Computed values

With DFT (r2SCAN), we obtain for Mn5Al2B2 (Cmce) a ρλ product along the least favorable axis of 51.5 ×10⁻¹⁶ Ω m².

Calculations on SrPd<sub>2</sub>InGa (No. 129) with DFT (r2SCAN) yield a ρλ product along the least favorable axis of 21.1 ×10⁻¹⁶ Ω m².

With DFT (r2SCAN), we obtain for Ca3N4 (C2/m) a ρλ product along the least favorable axis of 279 ×10⁻¹⁶ Ω m².

Calculations on Ta<sub>2</sub>NbB<sub>6</sub> (No. 191) with DFT (r2SCAN) yield a ρλ product along the least favorable axis of 6.36 ×10⁻¹⁶ Ω m².

With DFT (r2SCAN), we obtain for ScFe2Si2 (I4/mmm) a ρλ product along the least favorable axis of 18.7 ×10⁻¹⁶ Ω m² and a current spin polarization of 65 %.

Calculations on Pt3Zn4 (R-3m) with DFT (r2SCAN) yield a ρλ product along the least favorable axis of 13.3 ×10⁻¹⁶ Ω m².

With DFT (r2SCAN), we obtain for La<sub>6</sub>N<sub>3</sub>SeS<sub>2</sub> (No. 12) a ρλ product along the least favorable axis of 25.9 ×10⁻¹⁶ Ω m².

With DFT (r2SCAN), we obtain for EuHfGe2O7 (C2) a ρλ product along the least favorable axis of 378 ×10⁻¹⁶ Ω m² and a current spin polarization of -3 %.

Calculations on Sc<sub>5</sub>RhAl<sub>4</sub> (No. 123) with DFT (r2SCAN) yield a ρλ product along the least favorable axis of 33.7 ×10⁻¹⁶ Ω m².

Calculations on Ti2SbN (P63/mmc) with DFT (r2SCAN) yield a ρλ product along the least favorable axis of 13.5 ×10⁻¹⁶ Ω m².

With DFT (r2SCAN), we obtain for ScPd7Ge2 (I4/mmm) a ρλ product along the least favorable axis of 20.6 ×10⁻¹⁶ Ω m².

With DFT (r2SCAN), we obtain for ScAlB<sub>4</sub> (No. 65) a ρλ product along the least favorable axis of 33.5 ×10⁻¹⁶ Ω m².

Calculations on Ni<sub>6</sub>AlSi (No. 123) with DFT (r2SCAN) yield a ρλ product along the least favorable axis of 13.9 ×10⁻¹⁶ Ω m².

With DFT (r2SCAN), we obtain for Ni<sub>6</sub>Ge<sub>5</sub> (No. 12) a ρλ product along the least favorable axis of 27.4 ×10⁻¹⁶ Ω m².

Calculations on Nb<sub>14</sub>MoPd (No. 123) with DFT (r2SCAN) yield a ρλ product along the least favorable axis of 7.82 ×10⁻¹⁶ Ω m².

With DFT (r2SCAN), we obtain for Ce<sub>2</sub>Ni<sub>3</sub>BeSi<sub>4</sub> (No. 115) a ρλ product along the least favorable axis of 54.4 ×10⁻¹⁶ Ω m².